Calculated properties

[a mean-field microkinetic model on optB88-vdW//rev-vdW-DF2 (worse than guessing on published processes)] thermal ALD of Cu on Cu(111) from Cu(hfac)(cod), then O2, then NH3, doses: 10 Pa for 2 s then 100 Pa for 10 s then 100 Pa for 10 s, with 5 s purges, cod: 1,5-cyclooctadiene, hfac: hexafluoroacetylacetonate (remark: this model missed its lab check; the precursor already loosens a ligand as it lands; the model has no sink for the precursor's carbon, so any that stays limits growth; saturation is unsure, as dense layers rebuild the surface; self-limited growth, with solid C favoured): net Cu loading per cycle at T = 400 °C = 4.1 atoms/nm²
[a mean-field microkinetic model on optB88-vdW//rev-vdW-DF2 (worse than guessing on published processes)] thermal ALD of CuAl2 on Al-terminated θ-CuAl2(001) from Cu(dmap)2, then AlH3(N(CH3)3), doses: 10 Pa for 2 s then 100 Pa for 10 s, with 5 s purges, dmap: 1-dimethylamino-2-propoxide (remark: this model missed its lab check; the precursor already loosens a ligand as it lands; the model has no sink for the precursor's carbon, so any that stays limits growth; some by-products' volatility is assumed; saturation is unsure, as dense layers rebuild the surface; the cycles deposit an excess of the co-reactant's metal, off the film's composition, with solid Al2O3 favoured; the co-reactant alone keeps depositing its own metal; not yet steady): net Cu loading per cycle at T = 400 °C = 0.19 atoms/nm²